| formula | space group | case | method | remark | surface energy [J/m2] |
|---|---|---|---|---|---|
| PdRb$_2$Te$_2$ | Immm | (100) surface plane, slab thickness = 7.9 Å | DFT-LDA | - | 0.65 |
| LiCuBr2 | Pmn21 | (100) surface, 8.0 Å film | DFT (PBE) | doubtful: it includes the strain energy of another functional's geometry | 0.09 |